When the band of the O-H stretch of hydrogen-bonded OH bonded to Si (the lower in wavenumber of 2 such; 2 modes per cell) at the reacting site before the step O-H* + SiMe3(NMe2) → O-SiMe3* + HNMe2 on α-quartz SiO2(0001) with 9.7 geminal silanols per nm² (1.4 nm² cell) is calculated with r2SCAN+rVV10 (remark: such values missed their lab check in r2SCAN+rVV10), the lowest harmonic frequency in the band is 3420 cm-1 and the highest harmonic normal-mode frequency within the band is 3434 cm-1.
We ran r2SCAN+rVV10 on the band of the scissor of NH2 bonded to Si (3 modes per cell) at the reacting site before the step N-H* + Si(nPr)(OMe)3 → N-Si(nPr)(OMe)2* + MeOH on β-Si3N4(0001) with 6.0 NH2 and 6.0 NH per nm² (1.5 nm² cell) (remark: such values missed their lab check in r2SCAN+rVV10) and found that its lowest harmonic frequency in the band is 1525 cm-1, its highest harmonic normal-mode frequency within the band is 1532 cm-1, its ν̃_harm (E ⊥ surface) is 1532 cm-1 and its harmonic wavenumber ν̃ probed by an in-plane electric field is 1525 cm-1.